When the gas-phase dissociation RuH(PF3)3⁺ → RuH(PF3)2⁺ + PF3 is calculated with ωB97M-V//ωB97X-D3(BJ) (remark: not checked against measurements), the dissociation energy (T = 0 K) is 1.51 eV.
When aqueous-phase [SiO(C2H5O2)(OH)2]− (tetrahedral, singlet, ligand bound by 1 alcohol O, protonated at alcohol O; ligand, in any protonation state: ethylene glycol) is calculated with ωB97M-V/SMD//B3LYP-D4 with no outer waters, the Wiberg bond order from Si to the ligand's alcohol O is 0.66, the Si–oxo Wiberg bond index is 1.03, the min. Si–O(hydroxo) Wiberg bond order (WBO) is 0.68 and the maximum Si–OH Wiberg bond index is 0.69.
We ran r2SCAN on an iodine atom occupying a germanium lattice site (IGe) in tetragonal ordered Ge0.25Si0.75 in P-4m2 (ordered alloy) (remark: may be far off, from a poor partition) and found that its Bader charge of the I atom in charge state +2 is -0.30 e, its Bader charge of the I atom in charge state +1 is -0.29 e and its Bader charge of the I atom in charge state 0 is -0.33 e.
We ran harmonic transition-state theory on optB88-vdW//rev-vdW-DF2 on the reaction AlH3I* + Cu* → AlH2I* + CuH* on Al-terminated θ-CuAl2(001) (remark: the same calculation in rev-vdW-DF2 missed its lab check on barriers) and found that its log10 of the reverse rate constant in s⁻¹ at 300 °C, per site at unit coverages is 11.2.
When the splitting of a free CrS3 molecule into neutral CrS2 and S fragments is calculated with B2GP-PLYP-D3(BJ)//ωB97X-D3(BJ) (remark: not checked against measurements; an electronic state is unsure), the BDE(0 K) is 3.75 eV.
When the hydrogen–aluminum complex (H_i–Al_Mg) in rock-salt magnesium oxide (minimum-energy configuration at every charge state) is calculated with r2SCAN (remark: not checked against measurements), the relaxation volume in charge state 0 is 6.8 Å^3, the minimum dE_f/dε over defect orientations for biaxial tensile strain in the (001) plane, charge state 0 is -127 meV/%, the maximum dE_f/dε over defect orientations for biaxial tensile strain in the (001) plane, charge state 0 is -39 meV/%, the lowest slope of formation energy vs. tensile strain among defect orientations, uniaxial stress along [110], charge 0 is -77 meV/% and the strain derivative of the defect formation energy for uniaxial stress along [110] (tensile strain positive), charge state 0, maximum over defect orientations is -14 meV/%.
We ran r2SCAN+rVV10 on a 4-atom Au cluster on CH3-terminated Si(111), with one CH3 per top-layer Si atom (lowest in energy among the flat-lying isomers) (remark: the flat form may be barely stable, or a saddle) and found that its closest Au···Au contact within the cluster is 2.50 Å, its shortest distance to a surface H atom is 2.73 Å, its total Bader charge of the cluster is -0.15 e, its Hirshfeld net spin population N↑ − N↓ of the cluster is 0.2 Bohr magnetons and its binding energy of the cluster to the surface, relative to the free cluster in the same frozen geometry (positive if bound) is 0.77 eV.
We ran RPBE//rev-vdW-DF2 on CH3CH2CH2* → CH3CH2CH* + H* on Si-terminated TiSi(210) (b < c < a) (remark: not checked against measurements) and found that its energy change of the surface reaction, each species adsorbed on its own is -0.10 eV.
When the reaction Ru(tmm)(CO)3 → Ru(tmm)(CO)2* + CO* (Ru(tmm)(CO)3 = tricarbonyl(trimethylenemethane)ruthenium) at a full inhibitor layer of methanethiol (bound by MeSH → CH3S* + ½ H2; 6.3 per nm²) on bare Ru(0001) (1.57 nm² cell) is calculated with optB88-vdW//r2SCAN+rVV10 (remark: not checked against measurements; a spectator ligand has slipped on or left its metal; the inhibitors move aside, over an unknown barrier), the final-state energy with products adsorbed, relative to reactants at infinite separation is 0.51 eV.
We ran rev-vdW-DF2 on the reaction SiBrI2* → SiBrI* + I* on Si-terminated C49-TiSi2(021) (axes a < c < b) (remark: this method missed its lab check; the surface itself rearranges; an adsorbate has partly split; further bonds break past the saddle) and found that its activation energy from the adsorbed reactant is 0.15 eV.
When gaseous ZnH(OtBu) (name: (tert-butoxo)hydridozinc) is calculated with ωB97M-V without VV10//ωB97X-D3(BJ), the total dipole moment is 1.00 D.
When an F atom (bonded to 2 W of the surface) of the adsorbed product of the step MoF6 → MoF5* + F* on bare W(110) (coverage 0.88 per nm²) is calculated with r2SCAN on r2SCAN+rVV10 geometries (remark: the product may have lower forms), the ground-state q_Bader(F) is -0.71 e, the Bader charge on F in the core-hole state, including the charge of the hole is -0.06 e and the Bader electrons gained by the adsorbate upon core-hole creation (overestimates the charge transfer) is 0.41.
When the reaction Ti(N(CH3)2)Cp(NH)* → Ti(HN(CH3)2)CpN* on N/Ti-terminated TiN(100) is calculated with RPBE//rev-vdW-DF2 (remark: this method puts whole depositions too far uphill), the energy change of the surface reaction, each species adsorbed on its own is 1.32 eV.
We ran transition-state theory on r2SCAN+rVV10 on the reaction O-H* + Ru(acac)3 → O-Ru(acac)2* + Hacac (Ru(acac)3 = tris(acetylacetonato)ruthenium) at a full inhibitor layer of bis(dimethylamino)dimethylsilane (bound by SiMe2(NMe2)2 + H* → SiC4H12N* + C2H7N; 2.1 per nm²), less one molecule per cell, on amorphous SiO2 surface with an OH density of 4.1 nm⁻² (in-plane cell area 1.45 nm², pressure of the gas 10 Pa) (remark: not checked against measurements; one patch of a glass that a learned potential made; the reference layer relaxed to a lower form; the slab has a lower form; with estimated vibrations) and found that its Arrhenius Ea of the reaction from the adsorbed state at 250 °C is 1.31 eV, its log10 of the frequency factor for reaction of the adsorbed molecule in s⁻¹ at 250 °C is 10.6, its log10 of the forward rate constant from the adsorbed state (s⁻¹) at 250 °C is -2.0, its log10 of the rate constant of the reverse reaction in s⁻¹ at 250 °C is 7.1, its Arrhenius desorption energy E_des of the gaseous product, T = 250 °C is 1.13 eV and its log₁₀ of the Arrhenius prefactor for desorption of the gaseous reaction product, in s⁻¹, at 250 °C is 17.7.
When a Zn atom (bonded to 4 O at 1.89 to 2.10 Å) in a-InGaZnO (In:Ga:Zn = 1:2:1) (quenched, defect-free, sample ID 2) is calculated with HSE06 on r2SCAN geometries (remark: such values missed their lab check; a learned potential made the glass), the ⁶⁷Zn NMR quadrupolar coupling parameter C_Q is 22.9 MHz.
We ran r2SCAN with semicore states on a Zn atom (bonded to 5 O at 2.01 to 2.19 Å) in a-InGaZnO (In:Ga:Zn = 5:1:6) (quenched, defect-free, sample ID 2) (remark: such values missed their lab check; a learned potential made the glass) and found that its ⁶⁷Zn NMR quadrupolar coupling parameter C_Q is 10.7 MHz.
When polar orthorhombic (Pca21) HfO2 with N on 3.12% of the anion sites and compensating vacancies on 1.56% of the O sites ((111) film at +2% biaxial strain, Hf32O61N2 cell, single domain, axis 1 the long one and 3 along the polarization as counted from fluorite) is calculated with r2SCAN+rVV10, the e33 (clamped-ion) is 0.57 C/m², the e33^int is -1.76 C/m² and the clamped-ion C33 is 436 GPa.
We ran HISS on O-deficient site (V_O) with 2 H added, close to the a-SiO2/a-InGaZnO4 interface (0.8 angstroms inside the InGaZnO4 (amorphous) from interface 1) (remark: one site in one model; a lower structure may be missing; the passivant doesn't stay bonded at the defect; includes a wider rearrangement of the stack; an unsure charge correction; its depth differs with its charge; not checked against measurements) and found that its passivation energy with respect to molecular H2 for EF at midgap of amorphous InGaZnO4 (exothermic < 0) is -4.40 eV.
When the gas-phase EI fragmentation MoSF2 + e⁻ → [MoF2]⁺ + S + 2e⁻ is calculated with r2SCAN-D4//ωB97X-D3(BJ) (remark: not checked against measurements), the thermochemical threshold at 0 K is 13.74 eV.
When a Cl atom (bonded to Hf) of intact adsorbed HfCl4 on bare m-ZrO2(-111) surface (adsorbed at an areal density of 0.75/nm²) is calculated with r2SCAN on r2SCAN+rVV10 geometries (remark: partly dissociated, with a bond stretched by over 18%), the ground-state q_Bader(Cl) is -0.61 e, the Bader charge on Cl in the core-hole state, including the charge of the hole is 0.10 e and the Bader electrons gained by the adsorbate upon core-hole creation (overestimates the charge transfer) is 0.25.
We ran r2SCAN-D4//ωB97X-D3(BJ) on gas-phase abstraction from PtF6 by CH3 to form PtF5 and CH3F (remark: the same calculation in ωB97M-V missed its lab check on transition metals' reaction enthalpies; strong spin-orbit coupling is left out) and found that its molar reaction enthalpy ΔrH at T = 298 K is -182.9 kJ mol⁻¹.
When the vacancy–oxygen complex (VSi–ON) in sinoite (disilicon dinitride oxide) (charge -3, atom: N with 2 Si at 1.61 to 1.62 Å, 1.9 Å from the defect) is calculated with r2SCAN, the N Bader charge q (ground state) is -2.22 e and the N Bader charge variation ΔQ with respect to the perfect lattice is 0.09 e.
We ran PBEsol ΔSCF on r2SCAN+rVV10 geometries on a C atom (in CH3; bonded to 3 H, and to Al of the surface) of reacted AlMe3 (split into C2H6Al (on F) and CH3 (on Al)) on amorphous Al2O3 with a surface fluorine density of 7.2 nm⁻² (adsorbed at an areal density of 0.90/nm²) (remark: its lab check passed, but had no case like this; one small patch, and a learned potential made the glass; the surface is metastable, as it has a lower form; other products may be lower) and found that its C 1s XPS peak position on a binding-energy scale zeroed at the adsorbate-free surface's vacuum level and calibrated with one measured line is 289.85 eV.
We ran DD-PBE0 on HSE06 geometries on a vacancy of Ga next to interstitial H in zinc-blende GaAs in F-43m (charge 0, spin 1, about Cs symmetry, nucleus: As with 3 Ga at 2.44 to 2.47 Å, 3.68 Å from the atom with the most spin) (remark: the ground state is unsure) and found that its ∫(ρ↑ − ρ↓) dV over the atom's Voronoi cell is 0.194 electrons.
When Na on Si's site in β-Si3N4 in P63/m (charge -3, no free-carrier scattering, 1e20 defects/cm³, averaged over directions) is calculated with PBEsol (partly with r2SCAN force constants) + T-matrix and Boltzmann transport (remark: the same calculation in r2SCAN missed its lab check on dopants that give free carriers; the defect's scattering is probably a little low; this method makes the pure crystal's conductivity far too high), the κph at T = 200 K is 66.7 W/(m·K), the κph at T = 400 K is 42.6 W/(m·K) and the κph at T = 600 K is 32.4 W/(m·K).
Experiment gives Cu (fcc, Fm-3m) a mean surface energy of 1.7 J/m². We ran RPBE on rescaled PBEsol geometries on the cubic copper (210) surface in Fm-3m (unreconstructed (110) vicinal) (remark: not checked against measurements) and found that its surface formation energy is 1.36 J/m2.
We ran RPBE//r2SCAN+rVV10 on the reaction Ru(dmbd)(CO)3 → C9H9O3Ru* + H* (by C-H scission, on the surface's metal atoms; Ru(dmbd)(CO)3 = tricarbonyl(2,3-dimethylbutadiene)ruthenium) on Mo(110) surface covered by half a monolayer of oxygen on triply coordinated sites in a (2×1) pattern (1.12 nm² supercell) (remark: r2SCAN+rVV10 missed its lab check on barriers) and found that its ΔE‡ relative to the separated reactants is 2.76 eV.
When a wurtzite AlN(0001) capacitor with short-circuited W(111) electrodes (thickness 8 cation planes, bcc-W strained in plane to the ferroelectric, atomically sharp interfaces, monodomain) is calculated with r2SCAN+rVV10 (remark: not checked against measurements), the polarisation perpendicular to the film for its central atomic structure at E = 0, relative to the h-BN-like layered phase is 134.4 μC cm⁻², the electric displacement D at the film center is 133.9 μC cm⁻², the εzz at the film center (relative to bulk at the same in-plane lattice) is -0.1 % and the mean out-of-plane polar cation–anion displacement δz in the bulk crystal is 0.59 Å.
When the reaction P2* → 2 P* on Ir(211) is calculated with harmonic transition-state theory on RPBE//rev-vdW-DF2, the log10 of the reverse rate constant in s⁻¹ at 300 °C, per site at unit coverages is -0.4.
We ran LAK + Boltzmann transport on L12 Al3Zr(111) under a thin melt-quenched TiN layer (layer of 43 atoms per nm², mean of 2 samples, 116 Å² surface cell) (remark: the same calculation in r2SCAN missed its lab check on pure metals; a learned potential made the layer; so thin a layer can crystallize, which makes the result depend on the cell; a wider cell would probably scatter more; a lower electronic state was found but not used) and found that its diffuse scattering fraction 1 - p (0 for specular scattering) is 0.643 and its one surface's contribution to (ρ − ρ0)d in a thick film is 11.31 μΩ cm nm.
When adsorbed CH2NCCH on Ni/Si-terminated NiSi(111) is calculated with RPBE//rev-vdW-DF2 (remark: the same calculation in rev-vdW-DF2 missed its lab check on binding energies), the harmonic-oscillator adsorption free energy at 10 Pa, 200 °C is -1.01 eV, the harmonic-oscillator adsorption free energy at 10 Pa, 300 °C is -0.70 eV and the harmonic-oscillator adsorption free energy at 10 Pa, 400 °C is -0.38 eV.
We ran HSE06 on r2SCAN geometries on a Ga atom (neighbours O at 1.87, 1.87 and 1.87 Å; nearest metal Ga at 2.90 Å; 1.61 Å from the defect) with the most spin in its sphere at an O vacancy (charge +1; the missing O was bonded to 2 Ga and 1 Zn; nearest metals Ga at 1.6 Å, Ga at 2.0 Å, Zn at 2.3 Å, Zn at 3.5 Å and Ga at 3.6 Å) in a-InGaZnO (In:Ga:Zn = 1:1:2) (remark: a learned potential made the glass; this form is never the stable one in HSE06) and found that its l = 0 component of the spin population in the atom's PAW augmentation sphere is 0.097 electrons, its p spin population ρp inside the atom's PAW sphere is 0.113 electrons and its local d spin magnetization in the PAW sphere is 0.007 electrons.